DFT results

MoWNi8 (No. 10) by PET-OMat-S (machine-learned potential) -> elastic Debye temperature θ_D 351.4 K
Pd5Ag (No. 123) by EAM (force field) -> V/N 15.1 Å³ per atom